[PBEsol] Sr2MnBiO6 [Fm-3m]: volume = 13 Å³ per atom
[PBE] Pd3In2 [R-3m]: density = 10.21 g/cm³, mean distance to the nearest neighbour = 2.733 Å, lattice constant a = 4.625 Å, lattice constant c = 14.46 Å, mean distance from the Pd site to its first shell of neighbours = 2.897 Å
[SevenNet-0 (machine-learned potential)] monoclinic HfO8SiSn2 [P2]: shear modulus (Hill average) = 83.33 GPa, Young's modulus (Hill average) = 219.2 GPa, Poisson's ratio (Hill average) = 0.315, longitudinal speed of sound in a polycrystal = 6.610 km/s, transverse speed of sound in a polycrystal = 3.432 km/s, elastic Debye temperature = 511.3 K
[MACE-MPA-0 (machine-learned potential)] rhombohedral As3HgKO6 [R3]: bulk modulus = 22 GPa